Simulation summary

Task: estimate the DFT (r2SCAN) result for a NaMo₃Se₃(10-10) slab (P6₃/m) (outermost layer Se, subsurface Na).
Answer: outward shift δz of outer Se atoms with respect to mid-slab -0.01 Å

Q: What does DFT (r2SCAN) give for a Ti₅TaO₁₂(110) slab (C2/m) (outermost layer O, subsurface O and 2 Ti)?
A: The outward shift δz of outer O atoms with respect to mid-slab is 0.22 Å.

Task: estimate the DFT (r2SCAN) result for a δ′-LiAl₃(110) slab (Pm-3m) (outermost layer half a layer of LiAl, subsurface 2 Al).
Answer: outward shift δz of outer Li atoms with respect to mid-slab 0.15 Å and outward shift δz of outer Al atoms with respect to mid-slab -0.11 Å

Q: What does DFT (r2SCAN) give for the (100) surface of Y2CuO4 (Cmce) (ending in half a plane of CuO2 over Y)?
A: The outward shift δz of outer O atoms with respect to mid-slab is -0.37 Å and the outward shift δz of outer Cu atoms with respect to mid-slab is -0.07 Å.

Q: What does DFT (r2SCAN) give for a Ba₃Al₄O₉(001) slab (P-1) (outermost layer AlO, subsurface 2 O)?
A: The outward shift δz of outer O atoms with respect to mid-slab is -0.08 Å and the outward shift δz of outer Al atoms with respect to mid-slab is -0.31 Å.

Q: What does r2SCAN+rVV10 give for a CaAuBi(100) slab (F-43m) (outermost layer half a layer of Au, subsurface CaBi)?
A: The outward shift δz of outer Au atoms with respect to mid-slab is -0.74 Å.

Q: What does DFT (r2SCAN) give for a MgPtAl(101) slab (Pnma) (outermost layer MgPt, subsurface Mg)?
A: The outward shift δz of outer Pt atoms with respect to mid-slab is -0.11 Å and the outward shift δz of outer Mg atoms with respect to mid-slab is -0.07 Å.

Task: estimate the DFT (r2SCAN) result for an ordered Hf₀.₅Zr₀.₅O₂(102) slab (P2₁) (outermost layer ZrO, subsurface HfO).
Answer: outward shift δz of outer Zr atoms with respect to mid-slab -0.66 Å and outward shift δz of outer O atoms with respect to mid-slab 0.11 Å

Task: estimate the r2SCAN+rVV10 result for the (001) surface of Cs4PbO3 (P21) (ending in Cs over 2 Cs) (remark: The ionisation energy lies outside the usual range, so it may be wrong).
Answer: outward shift δz of outer Cs atoms with respect to mid-slab 0.36 Å

Q: What does r2SCAN+rVV10 give for a Sr₃Te₂S(10-11) slab (P-3m1) (outermost layer half a layer of S, subsurface Sr)?
A: The outward shift δz of outer S atoms with respect to mid-slab is -0.36 Å.

Q: What does r2SCAN+rVV10 give for the (001) surface of NaCdSb (Pnma) (ending in Na over Sb)?
A: The outward shift δz of outer Na atoms with respect to mid-slab is -0.06 Å.

Task: estimate the DFT (r2SCAN) result for a 2H-AgInO₂(11-20) slab (outermost layer AgInO₂, subsurface AgInO₂).
Answer: outward shift δz of outer In atoms with respect to mid-slab -0.15 Å, outward shift δz of outer Ag atoms with respect to mid-slab -0.20 Å and outward shift δz of outer O atoms with respect to mid-slab 0.01 Å

Q: What does DFT (r2SCAN) give for a K₃La(AsO₄)₂(001) slab (P2₁) (outermost layer O (out of KAsO), subsurface KAs (out of KAsO) and O)?
A: The outward shift δz of outer O atoms with respect to mid-slab is -0.40 Å.

Task: estimate the DFT (r2SCAN) result for a Ca₂MgSi₂O₇(100) slab (P2₁/c) (outermost layer half a layer of O, subsurface Ca).
Answer: outward shift δz of outer O atoms with respect to mid-slab -0.80 Å

Task: estimate the DFT (r2SCAN) result for the (100) surface of Nb5Ni4P4 (I4/m) (ending in P over Nb).
Answer: outward shift δz of outer P atoms with respect to mid-slab -0.05 Å

Q: What does DFT (r2SCAN) give for a MgSiTeO₆(10-10) slab (P-31c) (outermost layer SiO₂ (out of SiTeO₂), subsurface 2 O, Te (out of SiTeO₂) and 2 O)?
A: The outward shift δz of outer O atoms with respect to mid-slab is 0.11 Å and the outward shift δz of outer Si atoms with respect to mid-slab is -0.45 Å.

Q: What does DFT (r2SCAN) give for the (110) surface of LiBa2OsO6 (Fm-3m) (ending in 2 O over LiBa2OsO2)?
A: The outward shift δz of outer O atoms with respect to mid-slab is -0.12 Å.

Q: What does DFT (r2SCAN) give for the (10-10) surface of Rb3Er(PO4)2 (P-3m1) (ending in Rb (out of RbPO) over O, PO (out of RbPO) and 2 O)?
A: The outward shift δz of outer Rb atoms with respect to mid-slab is 0.14 Å.

Task: estimate the DFT (r2SCAN) result for the (10-10) surface of LiHg3 (P63/mmc) (ending in 2 Hg over LiHg).
Answer: outward shift δz of outer Hg atoms with respect to mid-slab -0.07 Å

Task: estimate the DFT (r2SCAN) result for a Rb₂ZrF₆(0001) slab (P-3m1) (outermost layer Rb, subsurface 3 F).
Answer: outward shift δz of outer Rb atoms with respect to mid-slab -0.19 Å

Task: estimate the DFT (r2SCAN) result for an Y₂Ni₂Sn(001) slab (Immm) (outermost layer Y, subsurface Ni₂Sn).
Answer: outward shift δz of outer Y atoms with respect to mid-slab -0.18 Å

Task: estimate the DFT (r2SCAN) result for a NiIr(111) slab (C2/m) (outermost layer NiIr, subsurface NiIr).
Answer: outward shift δz of outer Ni atoms with respect to mid-slab -0.04 Å and outward shift δz of outer Ir atoms with respect to mid-slab -0.05 Å

Q: What does DFT (r2SCAN) give for a ScMn₂(110) slab (Cmcm) (outermost layer Sc₂Mn, subsurface 2 Mn)?
A: The outward shift δz of outer Mn atoms with respect to mid-slab is 0.07 Å and the outward shift δz of outer Sc atoms with respect to mid-slab is -0.09 Å.

Task: estimate the DFT (r2SCAN) result for a BiSc₂IrO₈(010) slab (Cmmm) (outermost layer 2 O, subsurface BiSc₂IrO₄).
Answer: outward shift δz of outer O atoms with respect to mid-slab 0.04 Å